Calculated properties

formula & symmetry & system & functional & remark & WF [eV] \\
\hline
La$_{3}$GaO(010) slab & C2/m & 8.7 Å thick film & HISS & - & 2.62 \\
K$_{3}$WS$_{4}$(001) slab & I$\bar{4}$3m & 11.4 Å thick film & r²SCAN & - & 3.13 \\
Y$_{2}$Pt$_{6}$P(0001) slab & R$\bar{3}$m & 22.7 Å thick film & PBEsol & - & 4.83 \\
MoPt2Cu & P4/mmm & (110) surface, 3.9 Å film & HSE06 & - & 5.08 \\
LaRuZn(10$\bar{1}$0) slab & P$\bar{6}$2m & 12.0 Å thick film & r2SCAN+rVV10+SOC & - & 2.89 \\
Ba3Ga4Si2 & C2/m & (110) surface, 16.2 Å film & r²SCAN & - & 3.05 \\
BeSe & - & Se-site As (As$_\text{Se}$) in a sheet, 3.12% As doping & HSE06 & doubtful & 5.95 \\
SnGe$_{2}$(001) slab & Cmcm & H-terminated 6.9 Å slab & r²SCAN & - & 4.12 \\
InSnSb(11$\bar{2}$0) slab & R3m & 8.5 Å thick film & PBEsol & - & 4.32 \\
LaPd$_{2}$Ga(11$\bar{2}$0) slab & R$\bar{3}$m & 6.6 Å thick film & r2SCAN+SOC & - & 3.52 \\
PdSnSe$_{2}$ & - & thin film exposing the (11$\bar{2}$0) face, ca. 8 Å thick, in the ordered crystal's own setting, outermost Sn sites occupied by Fe & r²SCAN & - & 5.35 \\
Pd4Au3Al & I4/mmm & (100) surface, 6.1 Å film & WC & - & 5.06 \\
Ti2RuNi2Al5 & P4/mmm & (110) surface, 8.2 Å film & r²SCAN & - & 4.46 \\
CrGe(10$\bar{1}$0) slab & P6/mmm & 14.3 Å thick film & LDA & - & 4.71 \\
Nb$_{3}$Ge$_{2}$(100) slab & P4/mbm & 13.6 Å thick film & optB88-vdW & - & 4.47 \\
ordered Ba$_{0.5}$Sr$_{0.5}$ & - & thin film exposing the (001) face, thickness ≈ 10 Å & PBEsol & - & 2.45 \\
Rh$_2$UGe$_2$(100) slab & P4/nmm, No. 129 & film thickness 4.1 Å & PBEsol & not the ground state & 3.74 \\
TaSn(001) slab & P2$_{1}$3 & 8.1 Å thick film & HSE03 & - & 4.20 \\
RuCoGa$_{2}$(110) slab & Fm$\bar{3}$m & 4.1 Å thick film & PBEsol+SOC & - & 4.70 \\
Y$_{2}$CuAl$_{3}$(11$\bar{2}$0) slab & P3m1 & 4.4 Å thick film & PBEsol & - & 3.60 \\
Pt$_{5}$Ni$_{4}$ & - & thin film exposing the (001) face, ~8 Å thick ({210} of the parent cubic lattice), outermost Ni replaced by Ir & MVS & doubtful & 4.90 \\
NbFeGe(001) slab & Pnma & 10.5 Å thick film & vdW-DF & - & 3.93 \\
Ti6PtTe2 & P-62m & (10-10) surface, 12.5 Å film & r²SCAN & - & 3.76 \\
Fe$_{2}$Pd$_{7}$(010) slab & Fmmm & 11.3 Å thick film & HSE06 & - & 4.64 \\
ScHf$_{2}$Si$_{2}$(100) slab & P4/mbm & 7.0 Å thick film & HSE03+SOC & - & 3.64 \\
Ag$_{4}$Cu(100) slab & C2/m & 9.4 Å thick film & BEEF-vdW & doubtful: the k-mesh, or the interpolation on it, may be too coarse & 4.34 \\
Ti$_{2}$Au$_{2}$C(10$\bar{1}$1) slab & R$\bar{3}$m & 10.5 Å thick film & mBEEF & - & 3.87 \\
Pd$_{4}$AuIn(100) slab & C2/m & 8.4 Å thick film & MGGAC & - & 4.62 \\
Y$_{4}$RuCu$_{3}$ & - & thin film exposing the (110) face, thickness ≈ 7 Å & HSE06 & - & 3.33 \\
Y2Pt4InAl & - & (10-10) film, about 8 Å thick, with Ag for the outermost Pt & MS0 & - & 3.52 \\
V2CoNiSi2 & R-3m & (11-20) surface, 5.7 Å film & PBEsol & - & 4.45 \\
Y4AgZn & P4/mmm & (110) surface, 10.0 Å film & HLE17 & - & 3.22 \\